Computed values

Cr5Ge3C (P63/mcm, No. 193), -2.4% uniaxial deformation along [0001] | GGA-PBEsol | atomic volume: 11.4 Å3/atom
ordered In0.5Ga0.5As (Cmmm, No. 65) | TASK | reflectance at 589 nm: 66.92 % | refractive index at 589 nm: 2.810 | k at 589 nm: 4.411 | refractive index at 193 nm: 0.626 | k at 193 nm: 2.378
chalcopyrite AgAlS2 (I-42d, No. 122), biaxial ε_∥ = -2%, (100) plane | B1WC | theoretical bandgap energy: 3.03 eV; vs experiment: unstrained AgAlS2 (chalcopyrite, I-42d): band gap = 3.13 eV
Al3B3N4As2 (P3m1, No. 156), biaxial ε_∥ = -1.5%, (0001) plane | rSCAN | DOS near E_F (about ±0.4 eV): 0.093 states/eV per atom
Mo8Al (C2/m, No. 12) | TM | DOS near E_F (about ±0.2 eV): 0.560 states/eV per atom
ZnNi3S4 (P-43m, No. 215) | GGA-PBEsol | cell parameter a: 5.015 Å | ρ_calc: 4.867 g cm⁻³ | mean distance to the closest neighbouring atom: 2.236 Å
LiLa2FeO6 (R-3), -3% biaxial strain in the (11-20) plane | PBEsol+SOC (remark: not the ground state) | maximum atom-resolved spin moment: 2.244 Bohr magnetons | magnitude of the largest atomic orbital magnetic moment: 0.002 Bohr magnetons
Cu6SiGe (Pmm2) | optB88-vdW | theoretical bandgap energy: 0.00 eV